formula, case, method, remark, isotropic ²⁹Si hyperfine coupling a [MHz], axial ²⁹Si hyperfine coupling b (A∥ = a + 2b) [MHz]
4H-silicon carbide, "vacancy–S complex (v_{Si}–S_{C}), 4H polytype, charge +1, spin 3/2, on the hexagonal site of Si and the quasi-cubic site of C, about Cs symmetry, nucleus: Si with 4 C at 1.85 to 1.89 Å, 1.85 Å from the atom with the most spin, mean of 2 alike", DD-PBE0 on HSE06 geometries, a state with opposed spins is lower; the ground state is unsure; the isotropic part lacks core polarization, 10.0, 0.15